Computed values

| Formula | Space group | Case | Theory | Remark | Result |
|---|---|---|---|---|---|
| Pd2Sn | P-62m | - | DFT-PBEsol | doubtful | D(E) averaged from about 0.2 eV below to about 0.2 eV above E_F 0.283 states/eV per atom |
| CuO2Br | R-3m | (11-20) slab, 4.7-Å-thick slab | DFT-PBEsol | - | D(E) averaged from about 0.2 eV below to about 0.2 eV above E_F 0.767 states/eV per atom; near-E_F spin polarization -1.44 %; maximum atom-resolved spin moment 0.181 μ_B |
| Heusler NbCo2Al | - | (110) slab, 4.2-Å-thick slab | DFT-PBEsol | - | D(E) averaged from about 0.2 eV below to about 0.2 eV above E_F 1.191 states/eV per atom; maximum atom-resolved spin moment 0.000 μ_B |
| Mg2Zn3Al2 | - | film, in (010) orientation,, ~10 Å thick, indexed on the ordered crystal's axes, outermost Mg replaced by Ag | DFT-PBEsol | doubtful | D(E) averaged from about 0.2 eV below to about 0.2 eV above E_F 0.415 states/eV per atom |
| Ti6C2N | P4_2/mnm | (001) slab, 9.2-Å-thick slab | DFT-PBEsol | - | D(E) averaged from about 0.2 eV below to about 0.2 eV above E_F 0.915 states/eV per atom |
| Ba2Pd6AlSb | R-3m | (11-20) slab, 10.3-Å-thick slab | optB88-vdW | doubtful: the cell's symmetry or starting geometry may have kept it from a lower structure | D(E) averaged from about 0.2 eV below to about 0.2 eV above E_F 0.567 states/eV per atom |
| YPt3As | I4mm | (100) slab, 4.0-Å-thick slab | HISS | doubtful | D(E) averaged from about 0.2 eV below to about 0.2 eV above E_F 0.490 states/eV per atom |
| TaNb3O8 | Immm | (001) slab, 10.5-Å-thick slab | optPBE-vdW | - | D(E) averaged from about 0.2 eV below to about 0.2 eV above E_F 0.460 states/eV per atom |